Compound, Symmetry, System, Functional, Surface energy [J/m²]
Ba2Ge2Se5, Pnma, (100) face, r²SCAN+rVV10, 0.40
Ca2Zr3O8 (calcium zirconium oxide), C2/m, (100) face, r²SCAN, 0.80
Nd2MnGaO6, P21/c, (10-1) surface, r²SCAN, 1.34
Nd2Co13Ru4, R3m, (11-20) surface, r²SCAN, 2.06